First-principles data

According to rev-vdW-DF2, NiCl on Ni(111) has a shortest bond from adsorbate Ni to surface Ni of 2.27 Å, a shortest bond from adsorbate Cl to surface Ni of 2.30 Å and a Ni-Cl bond length within the adsorbate of 2.17 Å.
According to rev-vdW-DF2, Ni(iPr-dad) adsorbed on Al/Ni-terminated NiAl(110) (iPr-dad: 1,4-diisopropyl-1,4-diazabutadiene) has a shortest bond from adsorbate Ni to surface Ni of 2.41 Å, a shortest bond from adsorbate Ni to surface Al of 2.58 Å, a longest C-C bond length within the adsorbate of 1.53 Å, a Ni-N bond length within the adsorbate of 1.95 Å and a longest C-N bond length within the adsorbate of 1.48 Å.